Computed values

Within r²SCAN+rVV10, antipolar Pbca Hf₀.₅Zr₀.₅O₂ co-doped with 3.12% Al and 3.12% Y on the cation sublattice and charge-compensated by 1.56% vacancies on the O sublattice (stress-free, one quasi-random Hf15Zr15AlYO63 cell) (remark: not checked against measurements) is found to have a shortest edge of the pseudocubic cell of 5.016 Å, a middle edge of the pseudocubic cell of 5.074 Å and a longest edge of the pseudocubic cell of 5.232 Å.

Within HSE06 on r²SCAN geometries, an O atom (bonded to 4 Zn; 3.10 Å from the defect) at interstitial H (charge -1; as H on metal; nearest metals Zn at 1.7 Å, Zn at 1.8 Å, Zn at 2.5 Å, Zn at 2.6 Å and Zn at 3.0 Å) in amorphous In-Zn oxide (In:Zn = 1:3) (remark: such values missed their lab check; a learned potential made the glass; usually not the lowest form at this charge; includes a lasting rearrangement of the glass) is found to have a quadrupole coupling C_Q of ¹⁷O of 3.45 MHz.

Within HSE06 hybrid DFT, a substitutional arsenic impurity at the nitrogen site in w-aluminum nitride (charge +2, spin 1, about Cs symmetry, nucleus: N with 4 Al at 1.85 to 1.90 Å, 3.02 Å from the atom with the most spin) is found to have a net p spin on the atom (in its PAW sphere) of 0.052 electrons.

Within ωB97M-V without VV10//ωB97X-D3(BJ), gaseous GaH3(PH3) (name: trihydrido(phosphine)gallium) (remark: not checked against measurements) is found to have a mean static electronic polarizability of 9.70 Å³.

An O atom (neighbours Ga at 1.89 Å (which has 5 O), Ga at 1.96 Å (4 O), Ga at 2.02 Å (4 O), In at 2.58 Å (5 O); H at 2.29 Å; 1.7 Å from the defect) at an O vacancy holding one H (charge 0; as H on metal; the missing O was bonded to 3 Ga; nearest metals Ga at 1.7 Å, Ga at 1.8 Å, Ga at 2.2 Å, Ga at 3.4 Å and Ga at 3.5 Å) in a-In-Ga-O (cation ratio In:Ga = 1:5) was studied in LAK on r²SCAN geometries (remark: not checked against measurements; a learned potential made the glass; it may ionize in a larger cell; this form is never the stable one in HSE06), where its isotropic ¹⁷O hyperfine coupling equals -134 MHz, its principal ¹⁷O hyperfine value (smallest in size) equals -118 MHz, its principal ¹⁷O hyperfine value (middle in size) equals -119 MHz and its principal ¹⁷O hyperfine value (largest in size) equals -166 MHz.

Within r²SCAN+rVV10, molybdenum disulfide (MoS₂) (space group #194) (2H polytype, in tension along [2-1-10], other stresses relaxed) (remark: the structure may change to another form before the highest stress) is found to have a volume change (at 20% tensile strain) of 4.6 %, a volume change (at 22.5% tensile strain) of 4.0 % and a volume change (at 25% tensile strain) of 3.4 %.

gaseous SiCl2I2 (name: dichlorodiiodosilane) was studied in CCSD(T)//ωB97X-D3(BJ) (remark: not checked against measurements), where its vertical electron affinity equals 0.18 eV, its adiabatic electron affinity equals 1.46 eV and its anion vertical detachment energy equals 2.61 eV.

Within a mean-field microkinetic model on rev-vdW-DF2 (worse than guessing on published processes), the NiCp2/SiH₂I₂ thermal ALD process for NiSi₂ on Si-terminated NiSi₂(111) (doses: 10 Pa for 2 s then 100 Pa for 10 s, with 5 s purges) (remark: this model missed its lab check; growth from the precursor alone may be false; the model has no sink for the precursor's carbon, so any that stays limits growth; some by-products' volatility is assumed; no growth of NiSi2, with solid SiC favoured; that may be false, as this functional puts deposition too far uphill) is found to have a net Ni growth per cycle (200 °C) of 0.010 atoms/nm² and a net Si growth per cycle (200 °C) of 0.0099 atoms/nm².

The reaction Si-N + HF → Si-F + H-N of one molecule with one Si-N bond in amorphous SiCN:H with a hydrogen content of 39 at.% (simulation cell Si₃₆N₂₂C₂₈H₅₄) (at one 1.77 Å bond picked for a low transition state, with the attacked Si bonded to 1 H and 3 N, and the leaving N to 1 H and 2 Si at angles of 114° and 126° to the bond) was studied in transition-state theory on r²SCAN+rVV10 (remark: not checked against measurements; the glass is a bond-switching model; the highest of 2 saddles; no tunnelling or back reaction), where its log10 of the prefactor in s⁻¹ (including the zero-point term, 900 °C) equals 12.2.

wurtzite AlN with 4.17% Y on the cation sublattice (stress-free, one quasi-random Al46Y2N48 cell, uniform polarization reversal through the layered hexagonal structure) was studied in r²SCAN+rVV10, where its volume per cation site (at the transition state) equals 20.12 Å³, its c/a ratio (at the transition state) equals 1.292 and its calculated band gap (at the transition state) equals 3.7 eV.

Within LAK on r²SCAN geometries, an In atom (bonded to 4 O; to 5 O without the defect; 2.64 Å from the defect) at an O vacancy (charge 0; the missing O was bonded to 2 In and 1 Ga; nearest metals Ga at 1.6 Å, In at 1.9 Å, In at 2.6 Å, In at 3.5 Å and In at 3.7 Å) in amorphous indium gallium zinc oxide with an atomic ratio of In:Ga:Zn = 3:1:1 (remark: such values missed their lab check, which had only other elements; a learned potential made the glass; it may ionize in a larger cell) is found to have a quadrupole coupling C_Q of ¹¹⁵In of 385 MHz.

A free-standing (101) nanofilm (thickness 0.59 nm) of molybdenum disilicide (MoSi₂) (space group #139) (6 atomic layers, both faces Si-terminated and cut 0.99 Å above the next Mo layer, with 7.4 F atoms/nm² adsorbed in an ordered layer on the top face, 300 K, current along [010]) was studied in RPBE on rescaled r²SCAN geometries (remark: not checked against measurements), where its ballistic conductance per width (Fermi level shifted by -0.2 eV) equals 3.17 G₀/nm, its ballistic conductance per width (Fermi level shifted by -0.1 eV) equals 3.12 G₀/nm, its ballistic conductance per width (Fermi level shifted by +0.1 eV) equals 3.21 G₀/nm and its ballistic conductance per width (Fermi level shifted by +0.2 eV) equals 3.36 G₀/nm.

an additional O atom in a-MoN (mean over cells, without zero-point energy) was studied in RPBE on rescaled r²SCAN geometries (remark: not checked against measurements; a most stable site has a host atom moved to another place, and a lower one may have been missed; an unconverged hop may be higher; leaves out a cell with no converged saddle; for H in metallic glasses such barriers are mostly above the measured ones; a learned potential made the glass), where its activation energy of diffusion equals 2.17 eV.

Within r²SCAN+rVV10, a free-standing (001) film of 6 cation layers cut from polar orthorhombic (Pca21) Hf0.5Zr0.5O2 (polar axis c, Hf and Zr in alternate planes, at -1.5% biaxial strain, with 1 × (OH⁻ added on the positive face and H⁺ added on the negative face) per 26 Å² cell) (remark: not checked against measurements) is found to have a surface energy (mean of both faces, relative to the equally strained crystal and free H2O at 0 K) of 1.5 J/m², an energy relative to the bulk monoclinic (P21/c) phase without strain and free H2O at 0 K of 460.2 meV per cation and an energy of the equally strained crystal that it was cut from relative to the bulk monoclinic (P21/c) phase without strain of 63.1 meV per cation.

A Si atom (bonded to N and 3 C; one of 2 alike) of intact adsorbed SiMe3(NHSiMe3) on monoclinic ZrO₂(1̄11) hydroxylated to 4.5 bridged OH groups/nm² (coverage 0.75 per nm²) was studied in r²SCAN on r²SCAN+rVV10 geometries (remark: a bond of the surface opens), where its Bader charge of Si (ground state) equals 2.85 e, its Bader charge of Si (with the core hole, counting its charge) equals 2.06 e and its adsorbate's gain of Bader electrons with the core hole (which overstates the charge transfer) equals 0.12.

Within a collision-limit estimate on ωB97M(2)//PBE0-D3(BJ), the gas-phase reaction ZnH(NH2) → ZnH + NH2 (remark: not checked against measurements) is found to have a log10 of an upper bound on the high-pressure rate constant in s⁻¹ (200 °C) of -23.0, a log10 of an upper bound on the high-pressure rate constant in s⁻¹ (300 °C) of -16.0 and a log10 of an upper bound on the high-pressure rate constant in s⁻¹ (400 °C) of -11.1.

Phosphorus at an interstitial site in zinc-blende Si₀.₅Ge₀.₅ (an ordered alloy, in the lowest form on its migration path) was studied in r2SCAN meta-GGA (remark: a rival form or path lies close; not checked against measurements), where its relaxation volume (charge -1, Fermi level at the valence band top) equals 19.3 Å³ and its relaxation volume (charge -1, Fermi level at the conduction band bottom) equals 22.1 Å³.

Within binary-encounter-Bethe (BEB) theory on Hartree-Fock orbitals with an ωB97M-V threshold, gaseous [CuBr]2 (name: copper monobromide dimer) (remark: not checked against measurements; Hartree-Fock's electronic state may differ from DFT's) is found to have an electron-impact ionization rate coefficient (Maxwellian electrons, kT = 2 eV) of 3.7e-16 m³/s, an electron-impact ionization rate coefficient (Maxwellian electrons, kT = 3 eV) of 2.9e-15 m³/s, an electron-impact ionization rate coefficient (Maxwellian electrons, kT = 5 eV) of 1.8e-14 m³/s and an electron-impact ionization rate coefficient (Maxwellian electrons, kT = 10 eV) of 8.9e-14 m³/s.

A Ga atom (with a share of the trapped electrons; neighbours O at 1.83, 1.92 and 2.01 Å; nearest metal Ga at 2.55 Å; 2.94 Å from the defect) at interstitial H (charge -1; as a hydroxyl; nearest metals Ga at 2.5 Å, Ga at 2.6 Å, Ga at 2.9 Å, Ga at 3.0 Å and Zn at 3.2 Å) in amorphous In-Ga-Zn oxide (In:Ga:Zn = 1:2:1) was studied in r2SCAN meta-GGA (remark: a learned potential made the glass; metals trap two of the electrons, and in HSE06 such forms are almost never as stable as charge +1), where its gain of s electrons in the atom's sphere (relative to the same atom without the defect) equals 0.12.

Within PBE0-D3(BJ)//ωB97X-D3(BJ), dissociative ionization of gaseous GeCl₃(NSi₂H₆) by electron impact to give GeCl₃, rearranged NSi₂H₆⁺ and 2 outgoing electrons (remark: not checked against measurements) is found to have a thermochemical threshold energy at 0 K of 9.54 eV.

the clean Ni(100) surface after uptake of 1.0 H atoms/nm² (0.96 nm² cell) was studied in r²SCAN+rVV10, where its mean Bader charge before the modification (surface Ni bonded to 1 H of the added atoms) equals -0.01 e, its mean Bader charge after the modification (surface Ni bonded to 1 H of the added atoms) equals 0.05 e, its mean length of the intact back bonds to Ni before the modification (surface Ni bonded to 1 H of the added atoms) equals 2.428 Å and its mean length of the intact back bonds to Ni after the modification (surface Ni bonded to 1 H of the added atoms) equals 2.435 Å.

Within r2SCAN meta-GGA, Hf₀.₅Zr₀.₅O₂ (polar orthorhombic Pca2₁) doped with Mg on 3.12% of the cation sublattice and charge-balanced by vacancies on 1.56% of O sites ((001) film at -2% biaxial strain, one quasi-random Zr16Hf15MgO63 cell, uniform polarization reversal through the tetragonal structure) (remark: the same calculation in r2SCAN+rVV10 missed its lab check; real films switch at far lower fields) is found to have an intrinsic coercive field from the path's steepest slope (forward) of 11.7 MV/cm and an intrinsic coercive field from the path's steepest slope (backward) of 10.6 MV/cm.

Within a collision-limit estimate on ωB97M(2)//PBE0-D3(BJ), the gas-phase reaction SiH2(PMe3) → SiH2 + PMe3 (remark: not checked against measurements) is found to have a log10 of an upper bound on the high-pressure rate constant in s⁻¹ (200 °C) of -0.4, a log10 of an upper bound on the high-pressure rate constant in s⁻¹ (300 °C) of 2.7 and a log10 of an upper bound on the high-pressure rate constant in s⁻¹ (400 °C) of 4.8.

Within GGA-PBEsol, Ruddlesden-Popper Sr5Ti4O13 ((001) film at +3% biaxial strain, space group Cmc21, the ideal Ruddlesden-Popper cell's axes a ≤ b, single domain at 0 K and fixed strain) (remark: the same calculation in r2SCAN+rVV10 missed its lab check; the cell is polar, so this may be a frozen ferroelectric's response) is found to have a permittivity between fields of ±1 MV/cm (normal to the film) of 31.2, a polarization induced by 1 MV/cm (normal to the film) of 2.67 μC/cm² and an energy density stored at 1 MV/cm (normal to the film) of 1.34 J/cm³.